According to DFT (PBEsol), the (110) surface plane of Ta8Nb3 in C2/m (4.4 Å film) has a density of states within about 0.2 eV of the Fermi level of 1.224 states/eV per atom.

According to vdW-DF-C09, the (110) surface plane of Rh4Co in I4/m (12.5 Å film) has a density of states within about 0.2 eV of the Fermi level of 1.685 states/eV per atom, a spin polarisation near the Fermi level of -9.91 % and a largest spin moment on one atom of 1.693 μB.

At the optB88-vdW level, a sheet of PtSnNb2S8 in Pm (2 layers) shows a density of states within about 0.2 eV of the Fermi level of 0.344 states/eV per atom.

At the r2SCAN meta-GGA level, the (11-20) surface plane of Co2Cu5 in R-3m (6.2 Å film) shows a density of states within about 0.2 eV of the Fermi level of 0.472 states/eV per atom, a spin polarisation near the Fermi level of -35.87 % and a largest spin moment on one atom of 2.113 μB.

According to r²SCAN+SOC, Zr4ZnIn in C2/m has a density of states within about 0.2 eV of the Fermi level of 0.817 states/eV per atom.

At the MGGAC level, the (110) surface plane of MgHfZrPd in P4mm (13.8 Å film) shows a density of states within about 0.2 eV of the Fermi level of 0.727 states/eV per atom.

At the HSE06 hybrid DFT level, the (010) surface of Fe2Co2Al7 in C2/m (3.7 Å film) shows a density of states within about 0.2 eV of the Fermi level of 0.318 states/eV per atom, a spin polarisation near the Fermi level of 10.22 % and a largest spin moment on one atom of 2.665 μB.

According to DFT (PBEsol), the (11-20) surface of Ti4CP2N in P-3m1 (6.3 Å film) has a density of states within about 0.2 eV of the Fermi level of 0.525 states/eV per atom.

According to vdW-DF2, the (110) surface plane of Ti2WCu in P4/mmm (6.7 Å film) has a density of states within about 0.2 eV of the Fermi level of 1.168 states/eV per atom.

According to mTASK, the (11-20) surface plane of Be2Zr in P6/mmm (9.5 Å film) has a density of states within about 0.2 eV of the Fermi level of 0.737 states/eV per atom.

According to WC, Ca4Ga2Al in R-3m has a density of states within about 0.2 eV of the Fermi level of 0.532 states/eV per atom.

According to HSE06 hybrid DFT, a (100)-oriented slab of Au2InSn (about 8 Å thick ({11-20} on the underlying hexagonal axes), with Sb for the outermost In) has a density of states within about 0.2 eV of the Fermi level of 0.361 states/eV per atom.

At the HSE12s level, Au2Ni3Sn2 in R-3m shows a density of states within about 0.2 eV of the Fermi level of 0.331 states/eV per atom.

According to HSE06 hybrid DFT, TaGe in P213 has a density of states within about 0.2 eV of the Fermi level of 0.271 states/eV per atom.

At the HSE06 hybrid DFT level, the (010) surface of Zr2Ti3N5 in Immm (4.4 Å film) (remark: doubtful) shows a density of states within about 0.2 eV of the Fermi level of 0.396 states/eV per atom.

At the HISS level, the (110) surface plane of HfTiTaPd in P4mm (6.8 Å film) shows a density of states within about 0.2 eV of the Fermi level of 0.558 states/eV per atom.

At the r2SCAN meta-GGA level, the (100) surface plane of Ir3Zn in Imm2 (4.1 Å film) shows a density of states within about 0.2 eV of the Fermi level of 1.321 states/eV per atom.

At the HSE06 hybrid DFT level, LaNiGe in P63/mmc shows a density of states within about 0.2 eV of the Fermi level of 0.648 states/eV per atom.

At the optB88-vdW level, Zr6CuTe2 in P-62m shows a density of states within about 0.2 eV of the Fermi level of 0.575 states/eV per atom.

At the HSE06 hybrid DFT level, the (100) surface plane of IrB in P4/nmm (12.8 Å film) shows a density of states within about 0.2 eV of the Fermi level of 0.298 states/eV per atom.

At the mTASK level, the (100) surface plane of Ir3RhIn4 in I4/mmm (11.4 Å film) shows a density of states within about 0.2 eV of the Fermi level of 0.389 states/eV per atom.

According to DFT (PBEsol), CaAg2GaS4 in I-42m has a density of states within about 0.2 eV of the Fermi level of 0.285 states/eV per atom, a shear modulus (Hill average) of 19.82 GPa, a Young's modulus (Hill average) of 53.73 GPa, an elastic constant C11 of 123.2 GPa, an elastic constant C12 of 68.14 GPa and an elastic constant C13 of 31.15 GPa.

According to HSE06 hybrid DFT, a (110)-oriented slab of Sr2PdCuAs4 (about 8 Å thick (on the ordered crystal's own axes), with Pt for the outermost Pd) has a density of states within about 0.2 eV of the Fermi level of 0.339 states/eV per atom.

According to DFT (PBEsol), a (100) film of ZrTiAs (about 8 Å thick) has a density of states within about 0.2 eV of the Fermi level of 1.065 states/eV per atom.

According to HSE12s, the (010) surface plane of FeIr5 in Cm (5.4 Å film) has a density of states within about 0.2 eV of the Fermi level of 0.584 states/eV per atom, a spin polarisation near the Fermi level of -17.08 % and a largest spin moment on one atom of 3.822 μB.

At the r²SCAN+rVV10 level, Pd2Si in P4/nmm shows a density of states within about 0.2 eV of the Fermi level of 0.127 states/eV per atom.

According to DFT (PBEsol), the (100) surface plane of TiCo2Al in Imm2 (7.7 Å film) has a density of states within about 0.2 eV of the Fermi level of 0.883 states/eV per atom, a spin polarisation near the Fermi level of -37.51 % and a largest spin moment on one atom of 0.939 μB.

At the HSE06 hybrid DFT level, the (100) surface plane of PtZn3 in I4/mmm (7.5 Å film) (remark: doubtful) shows a density of states within about 0.2 eV of the Fermi level of 0.198 states/eV per atom.

According to r2SCAN meta-GGA, the (001) surface of Zr6NO2 in Pnnm (4.9 Å film) has a density of states within about 0.2 eV of the Fermi level of 0.659 states/eV per atom.

According to vdW-DF-cx, the (110) surface plane of Heusler MnFe2Al (4.0 Å film) (remark: not the ground state) has a density of states within about 0.2 eV of the Fermi level of 1.447 states/eV per atom, a spin polarisation near the Fermi level of 5.95 % and a largest spin moment on one atom of 1.591 μB.

According to HSE06 hybrid DFT, Co2AlGe2 in P-3m1 has a density of states within about 0.2 eV of the Fermi level of 0.254 states/eV per atom.

According to DFT (PBEsol), Si4CGe3 in P3m1 has a density of states within about 0.2 eV of the Fermi level of 0.145 states/eV per atom.